DFT results

Within r2SCAN+rVV10, beta-Si3N4 (11-20) is found to have a depth of the conduction band minimum below the vacuum level in semilocal DFT of 1.12 eV and a semilocal ionization energy of 6.09 eV. As measured, Si3N4 (amorphous) has an electron affinity of 2.1 eV.
Cd7Zn2(OH)Se2S6Cl (001) [P21/m] was studied in r2SCAN+rVV10, where its depth of the conduction band minimum below the vacuum level in semilocal DFT equals 5.38 eV and its semilocal ionization energy equals 7.00 eV.
Ra2Ba2O(O2)3 (20-1) [P2/m] was studied in r2SCAN+rVV10, where its depth of the conduction band minimum below the vacuum level in semilocal DFT equals 1.44 eV and its semilocal ionization energy equals 4.10 eV.
Within r2SCAN+rVV10, wurtzite BAs (10-10) is found to have a depth of the conduction band minimum below the vacuum level in semilocal DFT of 3.39 eV and a semilocal ionization energy of 4.67 eV.
Within DFT (r2SCAN), ScGaO3 (11-20) [P63cm] is found to have a depth of the conduction band minimum below the vacuum level in semilocal DFT of 2.86 eV and a semilocal ionization energy of 6.79 eV.
The (001) surface of Ag2In2TeS3 [C2] was studied in r2SCAN+rVV10 (remark: from the mean of two faces 0.5 eV apart), where its depth of the conduction band minimum below the vacuum level in semilocal DFT equals 4.89 eV and its semilocal ionization energy equals 5.71 eV.
CsLa2PS2 (0001) [P63/mmc] was studied in r2SCAN+rVV10, where its depth of the conduction band minimum below the vacuum level in semilocal DFT equals 0.21 eV and its semilocal ionization energy equals 1.63 eV.
Within r2SCAN+rVV10, the (100) surface of CdP2 [Pna21] is found to have a depth of the conduction band minimum below the vacuum level in semilocal DFT of 3.24 eV and a semilocal ionization energy of 4.82 eV.
SrHfGe2O7 (100) [C2] was studied in r2SCAN+rVV10 (remark: a learned potential puts a cut that couldn't be used 0.12 J/m² lower), where its depth of the conduction band minimum below the vacuum level in semilocal DFT equals 3.64 eV and its semilocal ionization energy equals 8.15 eV.
Within r2SCAN+rVV10, Cs2RbAl2AsSe3 (10-1) [P21/m] is found to have a depth of the conduction band minimum below the vacuum level in semilocal DFT of 0.62 eV and a semilocal ionization energy of 2.77 eV.
In6IrO12 (0001) [R-3] was studied in r2SCAN+rVV10, where its depth of the conduction band minimum below the vacuum level in semilocal DFT equals 5.78 eV and its semilocal ionization energy equals 6.62 eV.
Ge9Se16F4 (001) [P1] was studied in r2SCAN+rVV10 (remark: from the mean of two unlike faces), where its depth of the conduction band minimum below the vacuum level in semilocal DFT equals 5.03 eV and its semilocal ionization energy equals 6.93 eV.
HfTi3O8 (010) [P-1] was studied in r2SCAN+rVV10 (remark: about 0.3 eV less on a face of like energy), where its depth of the conduction band minimum below the vacuum level in semilocal DFT equals 4.80 eV and its semilocal ionization energy equals 7.63 eV.
Ba4Ti11O26 (110) [P1] was studied in r2SCAN+rVV10 (remark: a learned potential puts a cut that couldn't be used 0.21 J/m² lower), where its depth of the conduction band minimum below the vacuum level in semilocal DFT equals 3.99 eV and its semilocal ionization energy equals 7.01 eV.
Cs4Na3CaSbTe3 (20-1) [P21/m] was studied in r2SCAN+rVV10, where its depth of the conduction band minimum below the vacuum level in semilocal DFT equals 0.79 eV and its semilocal ionization energy equals 2.96 eV.
The (0001) surface of SmBr2F [R3m] was studied in r2SCAN+rVV10 (remark: 4f levels left out), where its depth of the conduction band minimum below the vacuum level in semilocal DFT equals 3.58 eV and its semilocal ionization energy equals 7.68 eV.